DFT results

formula; symmetry; system; method; E(ε) − E(0) [meV per atom]; average in-plane stress (σxx + σyy)/2 (tensile > 0) [GPa]
ZnSiN2; R3m; (0001) biaxial strain, ε = +1.2%; GGA-PBEsol; 3.653; 4.724